Computed values

| Formula | Space group | Case | Functional | Remark | Result |
|---|---|---|---|---|---|
| Hf2CuIn | I4/mmm | - | DFT-r2SCAN | - | cell length a 4.427 Å; lattice parameter c 15.42 Å; mass per unit volume 11.77 g/cm^3; average nearest-neighbor distance 2.843 Å; minimum atomic pair distance r_min 2.743 Å |
| Pt4Au5 | I4/mmm | (110) surface, 18.1 Å film | AM05 | - | electron work function 5.61 eV |
| RbCuC2 | P42/mmc | B substituting for C, 1 in 16 | SevenNet-l3i5 (machine-learned potential) | - | substitution energy 1.65 eV |
| ordered In0.25Ga0.75P0.25As0.75 | R3m | (11-20) surface plane, 4.0 Å film | PET-MAD-S 1.6+D3(BJ) (machine-learned potential) | - | specific surface energy 0.64 J m-2 |
| BeV2O6 | C2 | N-for-O substitution (site 3 of 3), 2.78% N | DSH | - | calculated widest gap in the density of states around E_F 3.871 eV; calculated HOMO-LUMO gap 3.871 eV; total spin magnetic moment of the cell 1 μ_B; maximum site-projected spin moment 0.750 μ_B |
| NaICl2 | P63/mmc | - | DFT-HSE06 | - | cell length a 4.443 Å; lattice parameter c 15.51 Å; mass per unit volume 2.766 g/cm^3; average nearest-neighbor distance 2.639 Å; minimum atomic pair distance r_min 2.556 Å |
| HfTi5AlC3 | R3m | neutral Ti interstitial, 40-atom cell, from the pure elements | DFT-PBEsol | - | defect formation energy 3.82 eV |
| AgCu2SbSe4 | I-42m | - | DFT-PBEsol | - | near-Fermi-level density of states (DOS, window half-width ≈ 0.4 eV) 0.325 states/eV per atom |
| AlBPSb | P3m1 | - | DFT-HSE06 | - | bulk modulus B 95 GPa |
| PdRh4Pt3Ag4 | Cm | - | DFT-r2SCAN | - | V/N 15.3 Å3/atom |
| Bi2Sb4SeTe8 | P3m1 | neutral vacant Bi site (site 1 of 2), 45-atom cell, from the pure elements | HSE06+D3(BJ) | doubtful: it includes the strain energy of another functional's geometry | defect formation energy 3.17 eV |
| C15 NbCo2 | Fd-3m | - | DFT (LDA) | - | near-Fermi-level density of states (DOS, window half-width ≈ 0.4 eV) 1.453 states/eV per atom |
| KLiHgF6 | P312 | neutral interstitial He atom, 27-atom cell, from the pure elements | MS-PBEl | doubtful: it includes the strain energy of another functional's geometry | defect formation energy 0.26 eV |
| Cs2KRhCl6 | Fm-3m | - | MACE-MPA-0 (machine-learned potential) | - | ΔE_f -1.59 eV per atom |
| Cs2Tl3I2Br3 | C2/m | - | PET-MAD-S 1.6+D3(BJ) (machine-learned potential) | - | ΔE_f -1.44 eV per atom |
| V7Pd | I4/mmm | neutral vacant vanadium site (next to 2 Pd and 12 V), 32-atom cell, V-rich | r2SCAN-L | doubtful: it includes the strain energy of another functional's geometry | defect formation energy 2.65 eV |